Computed values

Formula; Symmetry; Theory; Theoretical GLLB-SC direct–fundamental gap difference [eV]
tetragonal ordered MgSn₀.₅Ge₀.₅P₂; I4̄; GLLB-SC; 0.08
ilmenite-type zinc metatitanate; R3̄; GLLB-SC; 0.02
SrCaMgP2; Cmc21; GLLB-SC; 0.21